First-principles data

Ge_Ga in V3GaC2 (space group P6_3/mmc, hexagonal) (1 in 8) was studied in HSE06, where its density of electronic states g(E) within roughly 0.4 eV on either side of the Fermi level equals 0.384 states/eV per atom.